Within HSE06, interstitial hydrogen near the interface between amorphous Al₂O₃ and the underlying amorphous Si₃N₄ (site in a-Al₂O₃ at 4.6 Å from interface no. 1, bound to 1 O in the +1 state and to 1 Al in the -1 state) (remark: one site in one model; its depth differs with its charge) is found to have a net spin moment (charge state +1) of 0.00 μB, a length of the H atom's shortest bond, to O (charge state +1) of 0.970 Å and an intrinsic atomic orbital (IAO) charge of the H atom (charge state +1) of 0.39 e.
Within HSE06, a Ga dangling bond (backed by three N) with added O near the interface of Al2O3 on Al0.25Ga0.75N(0001) (0.8 Å into the Al0.25Ga0.75N from interface 1, the Ga face, (0001), of Al0.25Ga0.75N against Al2O3) (remark: one site in one model; the passivant also bonds to other atoms) is found to have a net spin moment (charge state 0) of 1 μB, a length of the O atom's shortest bond, to Al (charge state 0) of 1.871 Å, an intrinsic atomic orbital (IAO) charge of the O atom (charge state 0) of -0.49 e and a largest Hirshfeld spin of one atom, on O (charge state 0) of 0.70 μB.
Within HSE06, missing N atom near the interface of a Si₃N₄ film on GaN(11̄00) (z = 3.5 Å into a-Si₃N₄ (z = 0 at interface 2), bonding neighbors: 3 Si) (remark: one site in one model) is found to have a net spin moment (charge state +1) of 0.00 μB and a shortest distance across the vacancy, Si-Si (charge state +1) of 2.38 Å.
interstitial oxygen near the interface between amorphous HfO₂ and the underlying amorphous Al₂O₃ (d = 4.4 Å from interface 2 into a-HfO₂, first shell: 1 Hf / 2 O (charge +2), 3 Hf (charge -2)) was studied in HSE06 (remark: one site in one model), where its net spin moment (charge state 0) equals 0.00 μB, its length of the O atom's shortest bond, to O (charge state 0) equals 1.457 Å and its intrinsic atomic orbital (IAO) charge of the O atom (charge state 0) equals -0.42 e.
As on Ga's site near the interface of HfO2 on GaAs(110) (7.1 Å into the GaAs from interface 2, the lower (110) face of GaAs against HfO2, at a site bonded to 4 As) was studied in HSE06 (remark: one site in one model), where its net spin moment (charge state +2) equals 0.00 μB, its length of the As atom's shortest bond, to As (charge state +2) equals 2.460 Å and its intrinsic atomic orbital (IAO) charge of the As atom (charge state +2) equals 0.30 e.
a Si vacancy near the interface of HfO2 on Si(001) (0.3 Å into the Si from interface 2, the lower (001) face of Si against HfO2, at a site bonded to 2 O + 2 Si) was studied in HSE06 (remark: one site in one model; the defect moves or rebonds away from this site), where its net spin moment (charge state +1) equals 1 μB, its shortest distance across the vacancy, O-Si (charge state +1) equals 1.77 Å and its largest Hirshfeld spin of one atom, on Si (charge state +1) equals 0.53 μB.
Within HSE06, 2 H at a regular Si–Si bond near the interface of SiO₂ on Si₀.₇₅Ge₀.₂₅(001) held at the Si lattice constant by strain (at a depth of 1.6 Å in the Si₀.₇₅Ge₀.₂₅ from interface 1) (remark: one site in one model; the defect moves or rebonds away from this site) is found to have a net spin moment (charge state +2) of 0.00 μB.
interstitial carbon near the interface between amorphous Al₂O₃ and the underlying amorphous InGaZn₄O₇ (1.8 Å deep in a-InGaZn₄O₇ from interface 1, 3 O bonded in charge state +4, 1 O + 2 Zn bonded in charge state 0) was studied in HSE06 (remark: one site in one model; its depth differs with its charge), where its net spin moment (charge state +2) equals 0.00 μB, its length of the C atom's shortest bond, to O (charge state +2) equals 1.257 Å and its intrinsic atomic orbital (IAO) charge of the C atom (charge state +2) equals 0.12 e.
a C dangling bond (backed by three Si, a C adatom over a second-layer C) with added SH near the interface of SiO2 on the polar faces of 4H-SiC (d = 0.4 Å into a-SiO₂ from interface 1, 4H-SiC(0001) Si face / a-SiO₂) was studied in HSE06 (remark: one site in one model; the passivant also bonds to other atoms; the defect moves or rebonds away from this site), where its net spin moment (charge state +2) equals 0.00 μB.
Within HSE06, a Ge dangling bond (backed by two Si and one Ge) with added F near the interface of SiO2 on relaxed Si0.5Ge0.5(001) (1.4 Å into the Si0.5Ge0.5 from interface 1) (remark: one site in one model) is found to have a net spin moment (charge state 0) of 0.00 μB, a length of the F atom's shortest bond, to Ge (charge state 0) of 1.758 Å and an intrinsic atomic orbital (IAO) charge of the F atom (charge state 0) of -0.53 e.
interstitial O near the interface of amorphous Al2O3 on amorphous InGaZnO4 (6.0 Å into the amorphous InGaZnO4 from interface 2, bonded to 2 O at charge +2, bonded to 1 Ga + 3 In + 1 Zn at charge -2) was studied in HSE06 (remark: one site in one model), where its net spin moment (charge state +1) equals 1 μB, its length of the O atom's shortest bond, to O (charge state +1) equals 1.313 Å, its intrinsic atomic orbital (IAO) charge of the O atom (charge state +1) equals -0.22 e and its largest Hirshfeld spin of one atom, on O (charge state +1) equals 0.58 μB.
Within HSE06, Sn on Si's site near the interface of pseudomorphic Si0.75Ge0.25 on Si(001) (d = 2.0 Å into Si from interface 1, 4 bonded Si neighbours) (remark: one site in one model) is found to have a net spin moment (charge state 0) of 0.00 μB, a length of the Sn atom's shortest bond, to Si (charge state 0) of 2.531 Å and an intrinsic atomic orbital (IAO) charge of the Sn atom (charge state 0) of 0.14 e.
an interstitial H atom near the interface of a GeO₂ layer on Ge(001) (on the a-GeO₂ side, 5.0 Å from interface 1, bonds to O: 1 at charge +1, 1 at charge -1) was studied in HSE06 (remark: one site in one model; the H stays a proton, with its electrons on the stack's own atoms), where its net spin moment (charge state -1) equals 0.00 μB, its length of the H atom's shortest bond, to O (charge state -1) equals 0.975 Å and its intrinsic atomic orbital (IAO) charge of the H atom (charge state -1) equals 0.36 e.
N on O's site near the interface of SiO2 on Si(001) (z = 0.5 Å into a-SiO₂ (z = 0 at interface 2), bonding neighbors: 2 Si) was studied in HSE06 (remark: one site in one model), where its net spin moment (charge state 0) equals 1 μB, its length of the N atom's shortest bond, to Si (charge state 0) equals 1.616 Å, its intrinsic atomic orbital (IAO) charge of the N atom (charge state 0) equals -1.10 e and its largest Hirshfeld spin of one atom, on N (charge state 0) equals 0.17 μB.
Within HSE06, Al-on-Si substitution near the Si₃N₄/polar Al₀.₂₅Ga₀.₇₅N interfaces (1.7 Å into amorphous Si₃N₄ from interface 1 (metal-polar Al₀.₂₅Ga₀.₇₅N(0001)/Si₃N₄), site bonded to 4 N) (remark: one site in one model) is found to have a net spin moment (charge state -1) of 0.00 μB, a length of the Al atom's shortest bond, to N (charge state -1) of 1.813 Å and an intrinsic atomic orbital (IAO) charge of the Al atom (charge state -1) of 1.09 e.
an As dangling bond (backed by one Al, one Ga and one In) with added SH near the interface of Al2O3 on As-terminated In0.5Ga0.5As(001) (0.8 Å into the In0.5Ga0.5As from interface 2, the lower As-terminated (001) face of In0.5Ga0.5As against Al2O3) was studied in HSE06 (remark: one site in one model; the passivant also bonds to other atoms), where its net spin moment (charge state 0) equals 0.00 μB.
an O vacancy with 2 N in place of 2 O beside it near the interface of amorphous Al2O3 on monolayer MoS2 (at a depth of 1.5 Å in amorphous Al₂O₃ from interface 1) was studied in HSE06+D3(BJ) (remark: one site in one model), where its net spin moment (charge state +1) equals 1 μB and its largest Hirshfeld spin of one atom, on N (charge state +1) equals 0.77 μB.
Within HSE06, Sn on Si's site near the interface of SiO2 on Si3N4 (1.2 Å into the amorphous SiO2 from interface 2, at a site bonded to 1 N + 3 O) (remark: one site in one model) is found to have a net spin moment (charge state -1) of 1 μB, a length of the Sn atom's shortest bond, to O (charge state -1) of 2.000 Å, an intrinsic atomic orbital (IAO) charge of the Sn atom (charge state -1) of 1.32 e and a largest Hirshfeld spin of one atom, on Sn (charge state -1) of 0.52 μB.
Within HSE06-D3(BJ) on r²SCAN+rVV10 geometries, one P atom on free-standing monolayer h-BN with a four-atom hole (one N and its three neighbours) (where it lands) (remark: bonds of the sheet break open) is found to have a net spin moment of 1 μB, a size of the largest atomic moment that opposes the main one (in its PAW sphere) of 0.57 μB, a size of the largest atomic moment (in its PAW sphere) of 0.59 μB and a calculated gap between the filled and empty levels at Γ (in a periodic sheet of 68 atoms) of 1.49 eV.
an O dangling bond (backed by one Hf) with Cl in place of the O near the interface of amorphous HfO₂ on monolayer WS₂ (at a depth of 2.0 Å in amorphous HfO₂ from interface 1) was studied in HSE06+D3(BJ) (remark: one site in one model), where its net spin moment (charge state 0) equals 0.00 μB, its length of the Cl atom's shortest bond, to Hf (charge state 0) equals 2.378 Å and its intrinsic atomic orbital (IAO) charge of the Cl atom (charge state 0) equals -0.39 e.
Within HSE06, interstitial O near the interface of amorphous ZrO2 on amorphous Al2O3 (0.2 Å into the amorphous Al2O3 from interface 2, bonded to 1 Al + 1 O + 2 Zr at charge 0, bonded to 2 Al + 1 Zr at charge -2) (remark: one site in one model; the defect moves or rebonds away from this site; its depth differs with its charge) is found to have a net spin moment (charge state -2) of 0.00 μB, a length of the O atom's shortest bond, to Al (charge state -2) of 1.776 Å and an intrinsic atomic orbital (IAO) charge of the O atom (charge state -2) of -0.88 e.
Within HSE06-D3(BJ) on r²SCAN+rVV10 geometries, F/1H-WSe₂ (one F atom, pristine free-standing monolayer) (at the point of landing) is found to have a net spin moment of 1 μB and a calculated gap between the filled and empty levels at Γ (in a periodic sheet of 81 atoms) of 0.91 eV.
Within HSE06, a Si dangling bond (backed by three Si, a centre of the Pb family) with N in place of the Si near the interface of Si₂N₂O/Si(001) (0.9 Å on the silicon side of interface no. 1) (remark: one site in one model) is found to have a net spin moment (charge state -2) of 0.00 μB, a length of the N atom's shortest bond, to Si (charge state -2) of 1.661 Å and an intrinsic atomic orbital (IAO) charge of the N atom (charge state -2) of -1.11 e.
N on O's site with added H near the interface of amorphous Al2O3 on ZnO(11-20) (2.3 Å into the ZnO from interface 1) was studied in HSE06 (remark: one site in one model), where its net spin moment (charge state +2) equals 0.00 μB.
near-interface V_Ga, fully strained (pseudomorphic) In₀.₅Ga₀.₅As on InP(001) (5.2 Å into the In₀.₅Ga₀.₅As from interface 1, site bonded to 4 As) was studied in HSE06 (remark: one site in one model), where its net spin moment (charge state -2) equals 1 μB, its shortest distance across the vacancy, As-As (charge state -2) equals 3.45 Å and its largest Hirshfeld spin of one atom, on As (charge state -2) equals 0.26 μB.
Within HSE06, V_O plus 2 N replacing 2 neighboring O, near the a-HfO₂/a-SiO₂ heterointerface (at a depth of 0.3 Å in amorphous HfO₂ from interface 1) (remark: one site in one model; involves a charge at which two N have bonded as N2 or its anion; the defect moves or rebonds away from this site) is found to have a net spin moment (charge state +4) of 2 μB and a largest Hirshfeld spin of one atom, on N (charge state +4) of 1.24 μB.
Within HSE06, an O vacancy with added N near the interface of La-doped HfO2/SiO2 on Si(001) (0.2 Å into the amorphous HfO2 from interface 2, the first interface of SiO2 with HfO2) (remark: one site in one model) is found to have a net spin moment (charge state 0) of 1 μB, a length of the N atom's shortest bond, to Si (charge state 0) of 1.694 Å, an intrinsic atomic orbital (IAO) charge of the N atom (charge state 0) of -0.70 e and a largest Hirshfeld spin of one atom, on N (charge state 0) of 0.75 μB.
Within HSE06, Hf-site Zn near the a-HfO₂/a-InGaZn₄O₇ interface (z = 2.5 Å into a-HfO₂ (z = 0 at interface 1), bonding neighbors: 7 O) (remark: one site in one model) is found to have a net spin moment (charge state +1) of 1 μB, a length of the Zn atom's shortest bond, to O (charge state +1) of 1.950 Å, an intrinsic atomic orbital (IAO) charge of the Zn atom (charge state +1) of 1.53 e and a largest Hirshfeld spin of one atom, on O (charge state +1) of 0.72 μB.
a silicon vacancy close to the Si(001)/Al₂O₃ interface (0.4 Å into the Si from interface 2, the lower (001) face of Si against Al2O3, at a site bonded to 2 O + 2 Si) was studied in HSE06 (remark: one site in one model), where its net spin moment (charge state -2) equals 0.00 μB and its shortest distance across the vacancy, O-Si (charge state -2) equals 2.99 Å.
an O vacancy with added N near the interface of amorphous SiO2 on β-Ga2O3(-201) (1.0 Å into the β-Ga2O3 from interface 1) was studied in HSE06 (remark: one site in one model; the passivant doesn't stay bonded at the defect), where its net spin moment (charge state +5) equals 0.00 μB, its length of the N atom's shortest bond, to O (charge state +5) equals 1.087 Å and its intrinsic atomic orbital (IAO) charge of the N atom (charge state +5) equals 0.42 e.
Within HSE06, interstitial hydrogen close to the interface between HfO₂ and GaN(0001) (in GaN, 5.1 Å from interface 2 on its N face (0001̄) facing HfO₂, relaxed with 1 N bond(s) at charge +1 and 3 Ga bond(s) at charge -1) (remark: one site in one model) is found to have a net spin moment (charge state 0) of 1 μB, an intrinsic atomic orbital (IAO) charge of the H atom (charge state 0) of 0.05 e and a largest Hirshfeld spin of one atom, on H (charge state 0) of 0.35 μB.
Within HSE06, an N vacancy near the interface of SiO2 on GaN(1-100) (0.5 Å into the GaN from interface 1, at a site bonded to 3 Ga + 1 Si) (remark: one site in one model; the defect moves or rebonds away from this site) is found to have a net spin moment (charge state +3) of 0.00 μB and a shortest distance across the vacancy, Ga-Ga (charge state +3) of 3.17 Å.